First-principles data

ordered Ta0.25Nb0.75Mo (Pmmm)
functional: HSE12s
computed energy band gap: 0.00 eV

PdNiAs (P-62m)
functional: HSE06
remark: without LO-TO splitting
ω_max(Γ): 255 cm-1

KNa2VSe4 (I-42m)
functional: PET-MAD-S 1.6+D3(BJ) (machine-learned potential)
remark: doubtful: the cell is unstable against strain in DFT
stiffness matrix element C11: 48.02 GPa
stiffness matrix element C12: 16.37 GPa
stiffness matrix element C13: 13.93 GPa
stiffness matrix element C33: 28.69 GPa
stiffness matrix element C44: 5.91 GPa

MnFeTe2 (P-4m2)
functional: LDA
mean density of states in a window of roughly ±0.2 eV centred on EF: 0.610 states/eV per atom
average electron speed at the Fermi level: 3.225 10⁵ m/s
spin polarization near EF: 20.94 %
largest atomic spin magnetic moment: 2.093 μ_B

Ba6ZrO8 (Fm-3m)
functional: r²SCAN
average high-frequency dielectric constant: 3.672
zero-frequency electronic refractive index (directional average): 1.916
optical anisotropy Δn (ne − no): 0.000

TaNb3Co4Ge4 (P-43m)
functional: GGA-PBEsol
average high-frequency dielectric constant: 21.87
zero-frequency electronic refractive index (directional average): 4.677
optical anisotropy Δn (ne − no): 0.000

Ga4Al3N7 (R3m)
functional: GGA-PBEsol
atomic volume: 11.0 Å3/atom

BaCuSn (P63/mmc)
functional: HSE06
heat of formation: -0.42 eV atom⁻¹